Simulation summary

Q: What does PET-OMat-S (machine-learned potential) give for ZrFe2O4 [Fd-3m]?
A: The shear modulus (Hill average) is 36.47 GPa, the Young's modulus (Hill average) is 100.8 GPa, the elastic constant C11 is 179.8 GPa, the elastic constant C12 is 122.4 GPa and the elastic constant C44 is 42.81 GPa.